Computed values

r2SCAN predicts that the Na3WN3 (010) surface (Cc) has a surface energy γ of 0.69 J/m^2.
r2SCAN+rVV10 predicts that the ScPt2In2 (011) surface (Pmmn) has a surface energy γ of 1.35 J/m^2.
r2SCAN+rVV10 gives the CdBeS2 (100) surface (Pna21) a surface energy γ of 0.62 J/m^2.
r2SCAN+rVV10 gives the RhSnS (001) surface (P21/c) a surface energy γ of 1.17 J/m^2.
r2SCAN+rVV10 gives the (001) surface of LiY3Te4 (I4/mmm) a surface energy γ of 0.53 J/m^2.
r2SCAN+rVV10 predicts that the In5Te (10-2) surface (P-1) has a surface energy γ of 0.44 J/m^2.
r2SCAN+rVV10 gives the (031) surface of Na13Cd3 (Amm2) a surface energy γ of 0.32 J/m^2.
r2SCAN predicts that the MgMnPF (001) surface (P4/nmm) (remark: perhaps lowered by a distortion) has a surface energy γ of 1.17 J/m^2.